{"formula": "InGa2As2Sb", "sg": "I-4m2, no. 119", "case": "+1.2% shear strain between [110] and [001]", "xc": "DFT-PBEsol", "wavenumber of the lowest-lying optical phonon at the Brillouin zone centre (negative if imaginary) [cm-1]": 53.10}
{"formula": "Bi2PbSnO6", "sg": "P4/mmm", "xc": "SevenNet-l3i5 (machine-learned potential)", "wavenumber of the lowest-lying optical phonon at the Brillouin zone centre (negative if imaginary) [cm-1]": -280.2}
{"formula": "Ni3Al", "sg": "Fm-3m, no. 225", "case": "at 3 GPa", "xc": "MACE-MPA-0 (machine-learned potential)", "wavenumber of the lowest-lying optical phonon at the Brillouin zone centre (negative if imaginary) [cm-1]": 182.9}
{"formula": "Co2NiAg", "sg": "I4/mmm, no. 139", "xc": "EAM (force field)", "wavenumber of the lowest-lying optical phonon at the Brillouin zone centre (negative if imaginary) [cm-1]": 138.6}
{"formula": "WZrC2", "sg": "P3m1, no. 156", "xc": "MACE-MPA-0 (machine-learned potential)", "wavenumber of the lowest-lying optical phonon at the Brillouin zone centre (negative if imaginary) [cm-1]": 39.08}
{"formula": "ZrSiC2", "sg": "P3m1, no. 156", "case": "on the lattice of TiSiC2", "xc": "DFT-PBEsol", "wavenumber of the lowest-lying optical phonon at the Brillouin zone centre (negative if imaginary) [cm-1]": -81.56}
{"formula": "MgHg3S3Se", "sg": "Pm, no. 6", "xc": "PET-MAD-S 1.6 (machine-learned potential)", "wavenumber of the lowest-lying optical phonon at the Brillouin zone centre (negative if imaginary) [cm-1]": 17.59}
{"formula": "MgZnO2", "sg": "Pmn2_1, no. 31", "case": "-1% uniaxial strain along [010]", "xc": "MACE-MPA-0 (machine-learned potential)", "wavenumber of the lowest-lying optical phonon at the Brillouin zone centre (negative if imaginary) [cm-1]": 108.1}
{"formula": "2H-SiC", "sg": "P6_3mc, no. 186", "case": "-1.5% biaxial strain in the (0001) plane", "xc": "Vashishta (force field)", "wavenumber of the lowest-lying optical phonon at the Brillouin zone centre (negative if imaginary) [cm-1]": 256.1}
{"formula": "Mn2SeTe", "sg": "P-6m2, no. 187", "xc": "PET-OMat-S (machine-learned potential)", "wavenumber of the lowest-lying optical phonon at the Brillouin zone centre (negative if imaginary) [cm-1]": 108.6}
{"formula": "SnSb2Te4", "case": "2D slab", "xc": "PET-OMat-S (machine-learned potential)", "wavenumber of the lowest-lying optical phonon at the Brillouin zone centre (negative if imaginary) [cm-1]": 29.89}
{"formula": "3R-MoSSe", "case": "+3% uniaxial strain along [11-20]", "xc": "SevenNet-l3i5+D3(BJ) (machine-learned potential)", "wavenumber of the lowest-lying optical phonon at the Brillouin zone centre (negative if imaginary) [cm-1]": 169.9}